Relaxed structures from a DFT study of these cases:
- a 2-atom Mg cluster on β-Si3N4(10-10) with 4.5 NH2 and 4.5 NH per nm²
- a single Mg adatom on β-Si3N4(10-10) with 4.5 NH2 and 4.5 NH per nm²
- a 3-atom Mg cluster on β-Si3N4(10-10) with 4.5 NH2 and 4.5 NH per nm²
- a 4-atom Mg cluster on β-Si3N4(10-10) with 4.5 NH2 and 4.5 NH per nm²
- a 5-atom Mg cluster on β-Si3N4(10-10) with 4.5 NH2 and 4.5 NH per nm²
- a 6-atom Mg cluster on β-Si3N4(10-10) with 4.5 NH2 and 4.5 NH per nm²

They can include metastable forms and reference structures, such as a clean host or a free molecule. Learned potentials proposed many of the starting structures, and made any amorphous part.

A slab (H30Mg5N54Si36), relaxed in r2SCAN+rVV10 with the first 48 atoms held:
125
Lattice="11.5584 0 0 -1.5723 11.451 0 0 0 27.6" pbc="T T F"
H 10.956 0.417 2
H 8.768 2.326 2
H 6.58 4.234 2
H 4.391 6.142 2
H 2.203 8.051 2
H 0.014 9.96 2
H 4.838 0.961 3.159
H 2.649 2.87 3.159
H 0.461 4.778 3.159
H 9.831 6.686 3.159
H 7.642 8.595 3.159
H 5.454 10.504 3.159
Si 10.872 0.317 3.477
Si 8.683 2.225 3.477
Si 6.495 4.134 3.477
Si 4.306 6.042 3.477
Si 2.118 7.951 3.477
Si -0.071 9.859 3.477
N 5.232 0.477 3.956
N 9.247 0.663 3.975
N 3.044 2.386 3.956
N 7.058 2.571 3.975
N 0.855 4.294 3.956
N 4.87 4.48 3.975
N 10.225 6.203 3.956
N 2.681 6.388 3.975
N 8.037 8.111 3.956
N 0.493 8.297 3.975
N 5.848 10.02 3.956
N 9.863 10.205 3.975
N 0.355 1.511 4.179
N 9.725 3.42 4.179
N 7.536 5.328 4.179
N 5.348 7.237 4.179
N 3.159 9.145 4.179
N 0.971 11.054 4.179
Si 1.998 1.186 4.629
Si -0.19 3.095 4.629
Si 9.18 5.004 4.629
Si 6.991 6.912 4.629
Si 4.803 8.82 4.629
Si 2.614 10.729 4.629
Si 6.138 1.516 4.997
Si 3.95 3.425 4.997
Si 1.761 5.333 4.997
Si -0.427 7.242 4.997
Si 8.943 9.15 4.997
Si 6.754 11.059 4.997
N 5.063 2.502 5.948
N 2.869 4.407 5.942
N 0.679 6.316 5.941
N 10.059 8.238 5.945
N 7.883 10.147 5.946
N 7.256 0.597 5.951
N 2.108 1.275 6.357
N -0.084 3.178 6.355
N 9.291 5.096 6.361
N 7.128 7.035 6.369
N 4.911 8.911 6.356
N 2.726 10.816 6.351
Si 3.243 0.362 7.303
Si 1.055 2.28 7.307
Si 10.415 4.169 7.31
Si 8.222 6.079 7.314
Si 6.021 7.982 7.308
Si 3.841 9.898 7.311
Si 7.37 0.741 7.679
Si 5.189 2.65 7.678
Si 3.005 4.558 7.667
Si 0.814 6.45 7.663
Si 10.199 8.374 7.663
Si 8.004 10.29 7.666
N 4.638 4.23 8.131
N 2.446 6.134 8.117
N 0.26 8.027 8.137
N 9.647 9.952 8.149
N 9.018 0.402 8.153
N 6.826 2.316 8.159
N 4.155 1.427 8.281
N 1.954 3.355 8.278
N -0.258 5.266 8.28
N 9.123 7.175 8.349
N 6.963 9.051 8.326
N 4.785 10.951 8.282
N 0.158 1.252 8.393
N 9.523 3.144 8.385
N 7.331 5.056 8.378
N 5.138 6.964 8.386
N 2.957 8.869 8.385
N 0.778 10.768 8.361
Si -0.84 11.138 8.835
Si 10.08 1.577 8.851
Si 7.889 3.484 8.877
Si 5.696 5.38 8.886
Si 3.501 7.282 8.873
Si 1.326 9.193 8.85
H 9.681 6.6 8.988
H 6.321 9.505 8.983
H 4.174 1.242 9.274
H 1.936 3.211 9.277
H -0.21 5.08 9.28
H 4.644 10.904 9.289
Mg 7.932 8.093 10.151
N 3.385 6.928 10.537
N 1.116 9.035 10.548
N 9.995 1.342 10.596
N 7.87 3.221 10.576
N 5.644 5.056 10.566
N -0.907 11.07 10.594
H 9.066 1.686 10.884
H 4.717 5.211 10.949
H 2.476 6.736 10.936
H 0.67 8.187 10.894
H -0.275 10.308 10.889
H 1.075 0.474 10.971
H 6.946 3.365 10.974
H 10.65 1.97 11.065
H 8.508 3.831 11.086
H 6.29 5.617 11.123
H 3.971 7.44 11.192
H 1.888 9.286 11.155
Mg 8.692 10.757 11.478
Mg 10.08 6.533 12.007
Mg 5.875 9.662 11.987
Mg 8.03 8.313 13.242

A slab (H30Mg5N54Si36), relaxed in PBEsol with the first 48 atoms held:
125
Lattice="11.5584 0 0 -1.5723 11.451 0 0 0 27.6" pbc="T T F"
H 10.956 0.417 2
H 8.768 2.326 2
H 6.58 4.234 2
H 4.391 6.142 2
H 2.203 8.051 2
H 0.014 9.96 2
H 4.838 0.961 3.159
H 2.649 2.87 3.159
H 0.461 4.778 3.159
H 9.831 6.686 3.159
H 7.642 8.595 3.159
H 5.454 10.504 3.159
Si 10.872 0.317 3.477
Si 8.683 2.225 3.477
Si 6.495 4.134 3.477
Si 4.306 6.042 3.477
Si 2.118 7.951 3.477
Si -0.071 9.859 3.477
N 5.232 0.477 3.956
N 9.247 0.663 3.975
N 3.044 2.386 3.956
N 7.058 2.571 3.975
N 0.855 4.294 3.956
N 4.87 4.48 3.975
N 10.225 6.203 3.956
N 2.681 6.388 3.975
N 8.037 8.111 3.956
N 0.493 8.297 3.975
N 5.848 10.02 3.956
N 9.863 10.205 3.975
N 0.355 1.511 4.179
N 9.725 3.42 4.179
N 7.536 5.328 4.179
N 5.348 7.237 4.179
N 3.159 9.145 4.179
N 0.971 11.054 4.179
Si 1.998 1.186 4.629
Si -0.19 3.095 4.629
Si 9.18 5.004 4.629
Si 6.991 6.912 4.629
Si 4.803 8.82 4.629
Si 2.614 10.729 4.629
Si 6.138 1.516 4.997
Si 3.95 3.425 4.997
Si 1.761 5.333 4.997
Si -0.427 7.242 4.997
Si 8.943 9.15 4.997
Si 6.754 11.059 4.997
N 2.873 4.413 5.95
N 7.258 0.599 5.959
N 5.066 2.507 5.957
N 0.681 6.319 5.95
N 10.065 8.242 5.951
N 7.885 10.149 5.953
N 2.119 1.271 6.362
N -0.065 3.18 6.363
N 9.307 5.096 6.366
N 7.139 7.034 6.371
N 4.916 8.905 6.358
N 2.737 10.812 6.355
Si 3.258 0.362 7.313
Si 1.071 2.28 7.322
Si 10.43 4.17 7.324
Si 8.237 6.083 7.322
Si 6.032 7.983 7.315
Si 3.856 9.898 7.32
Si 7.378 0.74 7.694
Si 5.198 2.651 7.693
Si 3.015 4.559 7.68
Si 0.825 6.456 7.677
Si 10.207 8.378 7.676
Si 8.01 10.288 7.68
N 2.456 6.138 8.136
N 9.027 0.404 8.17
N 6.837 2.317 8.184
N 4.648 4.232 8.156
N 0.272 8.033 8.158
N 9.656 9.955 8.164
N 4.156 1.432 8.312
N 1.962 3.357 8.311
N -0.254 5.272 8.312
N 6.976 9.043 8.337
N 4.789 10.954 8.303
N 0.177 1.251 8.42
N 9.542 3.143 8.409
N 7.347 5.058 8.394
N 5.154 6.964 8.403
N 9.148 7.163 8.37
N 2.977 8.869 8.408
N 0.796 10.768 8.38
Si 10.096 1.571 8.882
Si 7.907 3.486 8.904
Si 5.714 5.382 8.914
H 9.763 6.551 8.944
Si 3.518 7.282 8.901
Si 1.346 9.194 8.877
Si -0.825 11.134 8.862
H 6.35 9.475 9.046
H 2.188 3.013 9.244
H 4.34 1.108 9.262
H -0.098 4.995 9.286
H 4.732 10.823 9.326
Mg 7.934 8.017 10.165
N 9.994 1.317 10.628
N 7.895 3.234 10.615
N 5.674 5.06 10.604
N 3.418 6.914 10.572
N 1.152 9.056 10.587
N -0.887 11.037 10.626
H 9.061 1.705 10.909
H -0.212 10.275 10.894
H 1.079 0.451 11.018
H 6.954 3.425 10.994
H 4.736 5.263 10.974
H 2.498 6.736 10.979
H 0.696 8.204 10.955
H 10.677 1.919 11.111
H 8.534 3.875 11.105
H 6.33 5.659 11.137
H 4.012 7.456 11.215
H 1.957 9.301 11.172
Mg 8.696 10.67 11.471
Mg 5.797 9.706 11.86
Mg 10.125 6.843 12.077
Mg 7.82 8.268 13.262

A slab (H30Mg5N54Si36), relaxed in rev-vdW-DF2 with the first 48 atoms held:
125
Lattice="11.5584 0 0 -1.5723 11.451 0 0 0 27.6" pbc="T T F"
H 10.956 0.417 2
H 8.768 2.326 2
H 6.58 4.234 2
H 4.391 6.142 2
H 2.203 8.051 2
H 0.014 9.96 2
H 4.838 0.961 3.159
H 2.649 2.87 3.159
H 0.461 4.778 3.159
H 9.831 6.686 3.159
H 7.642 8.595 3.159
H 5.454 10.504 3.159
Si 10.872 0.317 3.477
Si 8.683 2.225 3.477
Si 6.495 4.134 3.477
Si 4.306 6.042 3.477
Si 2.118 7.951 3.477
Si -0.071 9.859 3.477
N 5.232 0.477 3.956
N 9.247 0.663 3.975
N 3.044 2.386 3.956
N 7.058 2.571 3.975
N 0.855 4.294 3.956
N 4.87 4.48 3.975
N 10.225 6.203 3.956
N 2.681 6.388 3.975
N 8.037 8.111 3.956
N 0.493 8.297 3.975
N 5.848 10.02 3.956
N 9.863 10.205 3.975
N 0.355 1.511 4.179
N 9.725 3.42 4.179
N 7.536 5.328 4.179
N 5.348 7.237 4.179
N 3.159 9.145 4.179
N 0.971 11.054 4.179
Si 1.998 1.186 4.629
Si -0.19 3.095 4.629
Si 9.18 5.004 4.629
Si 6.991 6.912 4.629
Si 4.803 8.82 4.629
Si 2.614 10.729 4.629
Si 6.138 1.516 4.997
Si 3.95 3.425 4.997
Si 1.761 5.333 4.997
Si -0.427 7.242 4.997
Si 8.943 9.15 4.997
Si 6.754 11.059 4.997
N 7.257 0.598 5.962
N 5.064 2.503 5.959
N 2.871 4.408 5.953
N 0.68 6.317 5.953
N 10.062 8.241 5.955
N 7.885 10.149 5.957
N 2.106 1.274 6.366
N -0.084 3.177 6.365
N 9.293 5.097 6.369
N 7.13 7.038 6.378
N 4.911 8.913 6.366
N 2.726 10.817 6.36
Si 3.249 0.369 7.323
Si 1.06 2.286 7.327
Si 10.421 4.176 7.33
Si 8.23 6.089 7.333
Si 6.029 7.993 7.329
Si 3.848 9.907 7.33
Si 7.381 0.753 7.698
Si 5.199 2.662 7.697
Si 3.016 4.569 7.685
Si 0.824 6.462 7.682
Si 10.208 8.388 7.681
Si 8.014 10.301 7.686
N 2.46 6.149 8.139
N 9.031 0.418 8.177
N 6.84 2.332 8.181
N 4.654 4.247 8.154
N 0.275 8.043 8.161
N 9.66 9.968 8.175
N 4.163 1.437 8.307
N 1.961 3.365 8.305
N -0.251 5.276 8.311
N 4.793 10.96 8.312
N 0.173 1.27 8.443
N 9.537 3.162 8.434
N 7.345 5.075 8.423
N 5.152 6.984 8.434
N 9.135 7.184 8.372
N 2.972 8.888 8.434
N 6.968 9.065 8.356
N 0.794 10.786 8.411
Si 10.09 1.589 8.902
Si 7.9 3.498 8.923
Si 5.708 5.395 8.934
Si 3.51 7.295 8.919
Si 1.337 9.206 8.899
Si -0.83 11.151 8.887
H 9.693 6.604 9.019
H 6.311 9.529 9.006
H 4.143 1.28 9.314
H 1.932 3.224 9.314
H -0.191 5.072 9.315
H 4.623 10.934 9.325
Mg 7.914 8.08 10.226
N 7.862 3.222 10.632
N 5.64 5.057 10.623
N 3.375 6.92 10.589
N 1.112 9.036 10.606
N 9.985 1.34 10.652
N -0.908 11.07 10.655
H 9.049 1.699 10.936
H 0.67 8.171 10.947
H -0.259 10.306 10.947
H 1.062 0.484 11.047
H 6.921 3.375 11.015
H 4.698 5.221 10.993
H 2.453 6.707 10.97
H 10.652 1.958 11.139
H 8.495 3.844 11.152
H 6.282 5.639 11.183
H 1.887 9.293 11.222
H 3.934 7.462 11.259
Mg 8.671 10.729 11.551
Mg 5.802 9.663 12.05
Mg 10.096 6.513 12.069
Mg 8 8.296 13.368

A slab (H30Mg6N54Si36), relaxed in r2SCAN+rVV10 with the first 48 atoms held:
126
Lattice="11.5584 0 0 -1.5723 11.451 0 0 0 27.6" pbc="T T F"
H 10.956 0.417 2
H 8.768 2.326 2
H 6.58 4.234 2
H 4.391 6.142 2
H 2.203 8.051 2
H 0.014 9.96 2
H 4.838 0.961 3.159
H 2.649 2.87 3.159
H 0.461 4.778 3.159
H 9.831 6.686 3.159
H 7.642 8.595 3.159
H 5.454 10.504 3.159
Si 10.872 0.317 3.477
Si 8.683 2.225 3.477
Si 6.495 4.134 3.477
Si 4.306 6.042 3.477
Si 2.118 7.951 3.477
Si -0.071 9.859 3.477
N 5.232 0.477 3.956
N 9.247 0.663 3.975
N 3.044 2.386 3.956
N 7.058 2.571 3.975
N 0.855 4.294 3.956
N 4.87 4.48 3.975
N 10.225 6.203 3.956
N 2.681 6.388 3.975
N 8.037 8.111 3.956
N 0.493 8.297 3.975
N 5.848 10.02 3.956
N 9.863 10.205 3.975
N 0.355 1.511 4.179
N 9.725 3.42 4.179
N 7.536 5.328 4.179
N 5.348 7.237 4.179
N 3.159 9.145 4.179
N 0.971 11.054 4.179
Si 1.998 1.186 4.629
Si -0.19 3.095 4.629
Si 9.18 5.004 4.629
Si 6.991 6.912 4.629
Si 4.803 8.82 4.629
Si 2.614 10.729 4.629
Si 6.138 1.516 4.997
Si 3.95 3.425 4.997
Si 1.761 5.333 4.997
Si -0.427 7.242 4.997
Si 8.943 9.15 4.997
Si 6.754 11.059 4.997
N 5.07 2.506 5.948
N 2.873 4.416 5.944
N 0.691 6.322 5.947
N 10.057 8.228 5.944
N 7.263 0.608 5.956
N 7.873 10.146 5.951
N 2.122 1.28 6.354
N -0.068 3.199 6.357
N 9.289 5.104 6.355
N 7.093 7.006 6.351
N 4.901 8.903 6.359
N 2.722 10.813 6.356
Si 3.243 0.366 7.314
Si 1.066 2.282 7.303
Si 10.438 4.211 7.301
Si 8.229 6.108 7.305
Si 6.045 8.006 7.311
Si 3.853 9.913 7.314
Si 7.388 0.736 7.686
Si 5.194 2.637 7.674
Si 3.007 4.558 7.665
Si 0.831 6.477 7.67
Si 10.188 8.368 7.668
Si 8 10.275 7.681
N 4.644 4.22 8.115
N 2.475 6.147 8.149
N 0.275 8.053 8.126
N 9.642 9.947 8.145
N 9.034 0.414 8.181
N 6.841 2.322 8.182
N 4.156 1.434 8.294
N 1.97 3.35 8.288
N -0.205 5.267 8.277
N 9.15 7.161 8.277
N 6.955 9.075 8.279
N 4.771 10.983 8.281
N 0.168 1.244 8.364
N 9.533 3.182 8.379
N 7.32 5.084 8.378
N 5.157 6.976 8.4
N 2.959 8.902 8.416
N 0.775 10.799 8.4
Si 10.102 1.613 8.815
Si 7.9 3.525 8.823
Si 5.678 5.389 8.844
Si 3.526 7.331 8.848
Si 1.312 9.218 8.868
Si -0.864 11.117 8.851
H 2.155 3.025 9.226
H 4.315 1.13 9.251
H -0.295 5.174 9.277
H 8.956 7.16 9.274
H 6.9 8.952 9.29
H 4.774 10.804 9.281
N 5.464 5.074 10.521
N 10.013 1.567 10.582
N 7.862 3.414 10.595
N 3.474 7.273 10.609
N 1.175 8.905 10.557
N -1.096 10.978 10.554
H 4.799 4.388 10.846
H 10.61 0.78 10.88
H 10.479 2.398 10.947
H 6.968 3.827 10.883
H 2.548 7.611 10.901
H 0.26 8.654 10.907
H 10.017 10.141 10.92
H 8.559 4.057 10.976
H 3.63 6.333 10.959
H 1.616 9.573 11.19
H -0.351 11.265 11.176
H 5.83 5.662 11.269
Mg 8.088 1.489 11.537
Mg 4.967 8.444 11.663
Mg 8.06 7.953 12.048
Mg 3.979 11.356 12.165
Mg 6.84 10.402 13.2
Mg 6.229 7.562 14.242

A slab (H30Mg6N54Si36), relaxed in r2SCAN+rVV10 with the first 48 atoms held:
126
Lattice="11.5584 0 0 -1.5723 11.451 0 0 0 27.6" pbc="T T F"
H 10.956 0.417 2
H 8.768 2.326 2
H 6.58 4.234 2
H 4.391 6.142 2
H 2.203 8.051 2
H 0.014 9.96 2
H 4.838 0.961 3.159
H 2.649 2.87 3.159
H 0.461 4.778 3.159
H 9.831 6.686 3.159
H 7.642 8.595 3.159
H 5.454 10.504 3.159
Si 10.872 0.317 3.477
Si 8.683 2.225 3.477
Si 6.495 4.134 3.477
Si 4.306 6.042 3.477
Si 2.118 7.951 3.477
Si -0.071 9.859 3.477
N 5.232 0.477 3.956
N 9.247 0.663 3.975
N 3.044 2.386 3.956
N 7.058 2.571 3.975
N 0.855 4.294 3.956
N 4.87 4.48 3.975
N 10.225 6.203 3.956
N 2.681 6.388 3.975
N 8.037 8.111 3.956
N 0.493 8.297 3.975
N 5.848 10.02 3.956
N 9.863 10.205 3.975
N 0.355 1.511 4.179
N 9.725 3.42 4.179
N 7.536 5.328 4.179
N 5.348 7.237 4.179
N 3.159 9.145 4.179
N 0.971 11.054 4.179
Si 1.998 1.186 4.629
Si -0.19 3.095 4.629
Si 9.18 5.004 4.629
Si 6.991 6.912 4.629
Si 4.803 8.82 4.629
Si 2.614 10.729 4.629
Si 6.138 1.516 4.997
Si 3.95 3.425 4.997
Si 1.761 5.333 4.997
Si -0.427 7.242 4.997
Si 8.943 9.15 4.997
Si 6.754 11.059 4.997
N 7.264 0.606 5.946
N 5.068 2.507 5.944
N 0.694 6.324 5.948
N 10.056 8.227 5.944
N 2.878 4.423 5.951
N 7.875 10.146 5.95
N 2.116 1.282 6.353
N -0.074 3.195 6.359
N 9.29 5.103 6.362
N 7.092 6.997 6.356
N 4.902 8.903 6.357
N 2.721 10.818 6.351
Si 3.246 0.373 7.307
Si 1.067 2.288 7.305
Si 10.438 4.209 7.31
Si 8.232 6.106 7.317
Si 6.049 8.009 7.31
Si 3.856 9.922 7.306
Si 7.39 0.74 7.668
Si 5.194 2.643 7.667
Si 3.012 4.567 7.677
Si 0.837 6.479 7.672
Si 10.187 8.372 7.667
Si 8.004 10.28 7.679
N 6.844 2.328 8.139
N 4.652 4.226 8.132
N 0.277 8.056 8.11
N 9.647 9.953 8.147
N 9.036 0.421 8.168
N 2.481 6.157 8.175
N 4.154 1.443 8.28
N 1.971 3.358 8.29
N -0.199 5.269 8.278
N 9.15 7.169 8.287
N 6.962 9.077 8.276
N 4.776 10.991 8.264
N 0.171 1.252 8.373
N 9.541 3.187 8.408
N 7.335 5.083 8.411
N 5.163 6.982 8.403
N 2.959 8.915 8.405
N 0.78 10.803 8.388
Si 10.103 1.609 8.828
Si 7.895 3.504 8.828
Si 1.311 9.221 8.848
Si -0.855 11.125 8.846
Si 5.687 5.397 8.856
Si 3.538 7.352 8.861
H 2.13 3.05 9.24
H 4.231 1.209 9.267
H -0.209 5.108 9.274
H 8.907 7.219 9.269
H 6.838 9.013 9.286
H 4.717 10.896 9.277
N 5.445 5.161 10.543
N 1.154 8.884 10.535
N 9.99 1.487 10.592
N 7.797 3.218 10.571
N 3.543 7.378 10.625
N -1.056 10.997 10.553
H 0.232 8.604 10.844
H 10.653 0.743 10.868
H 6.877 3.503 10.906
H 4.945 4.362 10.91
H 10.091 10.152 10.94
H 10.352 2.337 11.02
H 3.917 6.502 10.989
H 2.589 7.542 10.959
H 8.445 3.813 11.086
H 1.525 9.572 11.186
H -0.311 11.326 11.157
H 5.986 5.632 11.257
Mg 8.019 1.122 11.397
Mg 4.716 9.009 11.539
Mg 4.994 0.357 12.054
Mg 7.624 9.203 12.286
Mg 5.603 10.844 13.794
Mg 6.122 2.473 13.923

A slab (H30Mg6N54Si36), relaxed in r2SCAN+rVV10 with the first 48 atoms held:
126
Lattice="11.5584 0 0 -1.5723 11.451 0 0 0 27.6" pbc="T T F"
H 10.956 0.417 2
H 8.768 2.326 2
H 6.58 4.234 2
H 4.391 6.142 2
H 2.203 8.051 2
H 0.014 9.96 2
H 4.838 0.961 3.159
H 2.649 2.87 3.159
H 0.461 4.778 3.159
H 9.831 6.686 3.159
H 7.642 8.595 3.159
H 5.454 10.504 3.159
Si 10.872 0.317 3.477
Si 8.683 2.225 3.477
Si 6.495 4.134 3.477
Si 4.306 6.042 3.477
Si 2.118 7.951 3.477
Si -0.071 9.859 3.477
N 5.232 0.477 3.956
N 9.247 0.663 3.975
N 3.044 2.386 3.956
N 7.058 2.571 3.975
N 0.855 4.294 3.956
N 4.87 4.48 3.975
N 10.225 6.203 3.956
N 2.681 6.388 3.975
N 8.037 8.111 3.956
N 0.493 8.297 3.975
N 5.848 10.02 3.956
N 9.863 10.205 3.975
N 0.355 1.511 4.179
N 9.725 3.42 4.179
N 7.536 5.328 4.179
N 5.348 7.237 4.179
N 3.159 9.145 4.179
N 0.971 11.054 4.179
Si 1.998 1.186 4.629
Si -0.19 3.095 4.629
Si 9.18 5.004 4.629
Si 6.991 6.912 4.629
Si 4.803 8.82 4.629
Si 2.614 10.729 4.629
Si 6.138 1.516 4.997
Si 3.95 3.425 4.997
Si 1.761 5.333 4.997
Si -0.427 7.242 4.997
Si 8.943 9.15 4.997
Si 6.754 11.059 4.997
N 5.069 2.506 5.948
N 2.873 4.417 5.943
N 0.691 6.321 5.947
N 10.057 8.227 5.943
N 7.872 10.145 5.949
N 7.262 0.606 5.953
N 2.123 1.282 6.355
N -0.066 3.201 6.358
N 9.289 5.104 6.356
N 7.094 7.007 6.352
N 4.901 8.904 6.359
N 2.721 10.813 6.356
Si 3.245 0.368 7.315
Si 1.067 2.285 7.305
Si 10.439 4.213 7.303
Si 8.231 6.11 7.306
Si 6.047 8.009 7.311
Si 3.855 9.915 7.314
Si 7.389 0.737 7.681
Si 5.196 2.639 7.673
Si 3.009 4.56 7.664
Si 0.832 6.479 7.669
Si 10.189 8.369 7.667
Si 8.002 10.277 7.677
N 4.647 4.223 8.116
N 2.479 6.15 8.145
N 0.277 8.055 8.124
N 9.645 9.95 8.138
N 9.038 0.418 8.17
N 6.844 2.325 8.174
N 4.158 1.437 8.296
N 1.975 3.352 8.287
N -0.203 5.269 8.277
N 9.154 7.163 8.277
N 6.958 9.079 8.277
N 4.772 10.986 8.277
N 0.171 1.249 8.371
N 9.537 3.186 8.385
N 7.324 5.087 8.383
N 5.16 6.98 8.402
N 2.961 8.905 8.417
N 0.777 10.803 8.401
Si 10.102 1.613 8.816
Si 7.901 3.525 8.823
Si 5.681 5.392 8.844
Si 3.528 7.333 8.847
Si -0.863 11.119 8.848
Si 1.312 9.221 8.865
H 4.338 1.119 9.244
H 2.17 3.018 9.22
H -0.314 5.195 9.277
H 8.965 7.162 9.277
H 6.88 8.978 9.288
H 4.758 10.832 9.282
N 5.47 5.079 10.522
N 9.989 1.54 10.579
N 7.848 3.392 10.592
N 3.469 7.282 10.609
N 1.173 8.909 10.555
N -1.105 10.971 10.55
H 4.79 4.409 10.848
H 10.582 0.744 10.87
H 6.953 3.808 10.876
H 2.54 7.628 10.89
H 0.261 8.641 10.903
H 10.031 10.117 10.902
H 10.446 2.361 10.974
H 8.547 4.02 10.994
H 3.612 6.344 10.97
H 1.605 9.577 11.193
H -0.372 11.271 11.179
H 5.834 5.671 11.268
Mg 8.033 1.429 11.463
Mg 4.919 8.492 11.668
Mg 8.026 8.005 12.024
Mg 3.987 11.355 12.232
Mg 6.691 10.423 13.261
Mg 6.189 7.555 14.232

A slab (H30Mg6N54Si36), relaxed in PBEsol with the first 48 atoms held:
126
Lattice="11.5584 0 0 -1.5723 11.451 0 0 0 27.6" pbc="T T F"
H 10.956 0.417 2
H 8.768 2.326 2
H 6.58 4.234 2
H 4.391 6.142 2
H 2.203 8.051 2
H 0.014 9.96 2
H 4.838 0.961 3.159
H 2.649 2.87 3.159
H 0.461 4.778 3.159
H 9.831 6.686 3.159
H 7.642 8.595 3.159
H 5.454 10.504 3.159
Si 10.872 0.317 3.477
Si 8.683 2.225 3.477
Si 6.495 4.134 3.477
Si 4.306 6.042 3.477
Si 2.118 7.951 3.477
Si -0.071 9.859 3.477
N 5.232 0.477 3.956
N 9.247 0.663 3.975
N 3.044 2.386 3.956
N 7.058 2.571 3.975
N 0.855 4.294 3.956
N 4.87 4.48 3.975
N 10.225 6.203 3.956
N 2.681 6.388 3.975
N 8.037 8.111 3.956
N 0.493 8.297 3.975
N 5.848 10.02 3.956
N 9.863 10.205 3.975
N 0.355 1.511 4.179
N 9.725 3.42 4.179
N 7.536 5.328 4.179
N 5.348 7.237 4.179
N 3.159 9.145 4.179
N 0.971 11.054 4.179
Si 1.998 1.186 4.629
Si -0.19 3.095 4.629
Si 9.18 5.004 4.629
Si 6.991 6.912 4.629
Si 4.803 8.82 4.629
Si 2.614 10.729 4.629
Si 6.138 1.516 4.997
Si 3.95 3.425 4.997
Si 1.761 5.333 4.997
Si -0.427 7.242 4.997
Si 8.943 9.15 4.997
Si 6.754 11.059 4.997
N 2.877 4.421 5.949
N 7.263 0.609 5.963
N 5.072 2.511 5.956
N 0.691 6.325 5.952
N 10.059 8.229 5.951
N 7.874 10.147 5.957
N 2.13 1.282 6.36
N -0.059 3.201 6.362
N 9.299 5.109 6.361
N 7.1 7.01 6.356
N 4.906 8.904 6.364
N 2.729 10.817 6.363
Si 3.256 0.376 7.327
Si 1.079 2.293 7.315
Si 10.452 4.222 7.312
Si 8.242 6.119 7.317
Si 6.059 8.017 7.322
Si 3.866 9.922 7.326
Si 7.399 0.746 7.696
Si 5.205 2.648 7.687
Si 3.015 4.567 7.674
Si 0.842 6.49 7.678
Si 10.199 8.379 7.679
Si 8.009 10.285 7.691
N 4.654 4.233 8.139
N 2.489 6.16 8.148
N 0.29 8.069 8.139
N 9.048 0.429 8.188
N 6.855 2.336 8.19
N 9.655 9.961 8.154
N 4.16 1.449 8.324
N 1.981 3.358 8.318
N -0.187 5.275 8.293
N 9.162 7.172 8.298
N 6.962 9.087 8.301
N 4.777 10.996 8.304
N 0.185 1.257 8.39
N 9.553 3.198 8.408
N 7.337 5.099 8.405
N 5.173 6.991 8.427
N 2.977 8.916 8.444
N 0.792 10.816 8.432
Si 10.116 1.624 8.844
Si 7.916 3.536 8.852
Si 5.694 5.402 8.875
Si 3.537 7.337 8.869
Si 1.327 9.23 8.898
Si -0.853 11.128 8.876
H 2.305 2.922 9.181
H 4.381 1.089 9.259
H -0.182 5.093 9.294
H 8.973 7.163 9.308
H 6.896 8.963 9.325
H 4.827 10.775 9.307
N 10.015 1.548 10.611
N 7.851 3.408 10.624
N 5.508 5.078 10.564
N 3.458 7.274 10.63
N 1.203 8.915 10.596
N -1.106 10.982 10.586
H 10.635 0.744 10.886
H 6.943 3.858 10.883
H 4.773 4.45 10.888
H 2.521 7.664 10.898
H 10.007 10.124 10.939
H 10.479 2.381 10.999
H 8.561 4.039 11.025
H 3.582 6.325 10.997
H 0.276 8.678 10.958
H 1.667 9.597 11.22
H -0.349 11.261 11.215
H 5.844 5.721 11.304
Mg 8.051 1.444 11.502
Mg 5.003 8.442 11.606
Mg 8.139 8.063 11.999
Mg 3.956 11.291 12.131
Mg 6.748 10.395 13.21
Mg 6.267 7.457 14.124
